Calculated properties

Crystal, Symmetry, Case, Theory, Remark, Result
"acetic acid adsorbed on fluorinated anatase TiO2(001), with 4.7 terminal F per nm²", -, molecularly adsorbed at 0.78 per nm², r²SCAN+rVV10, the real surface's reconstruction is left out, surface deformation energy 0.88 eV; deformation energy of the adsorbate 0.20 eV; interaction energy of the deformed adsorbate and surface -2.53 eV; nonlocal dispersion contribution to the adsorption energy -0.30 eV
vanadium(III) nitride, P-6m2, "vacancy-assisted germanium migration, on the N sublattice, in a pair with one N vacancy", RPBE on r²SCAN geometries, not checked against measurements; a structure wasn't relaxed in its final electronic state, "vacancy–solute binding energy, positive for attraction 0.51 eV"
zinc-blende gallium monophosphide, -, "boron in an interstitial position, q = +1, n_def = 1 × 10²⁰ cm⁻³, no scattering by free carriers", PBEsol (partly with r²SCAN force constants) + T-matrix and Boltzmann transport, "the same calculation in r2SCAN missed its lab check on dopants that give free carriers; the defect's scattering is probably a little low; from a small supercell, whose images affect the defect strongly", drop in κ_lat at T = 300 K 74 %; excess thermal resistivity at 300 K 29 m K/kW
"reconstructed NH2,NH-terminated amorphous Si3N4 after addition of HF at 0.9 per nm²", -, "recoil ejection of SiF from the surface, SiF launched outward along the surface normal with 17.08 eV, all its atoms at one velocity, 3 Si-N surface bonds, Si 2.60 Å below the highest atom, 1.16 nm² cell at 0 K, single run, the outgoing fragment being the kicked atoms with any ligands still hanging on, minus any that broke away", r²SCAN molecular dynamics, a learned potential made the glass, drag-back force on the escaping fragment at 6.48 fs 7.55 eV/Å; drag-back force on the escaping fragment at 13.16 fs 8.51 eV/Å; drag-back force on the escaping fragment at 21.65 fs 7.56 eV/Å; drag-back force on the escaping fragment at 33.05 fs 5.75 eV/Å; drag-back force on the escaping fragment at 49.48 fs 1.20 eV/Å; drag-back force on the escaping fragment at 67.75 fs 0.17 eV/Å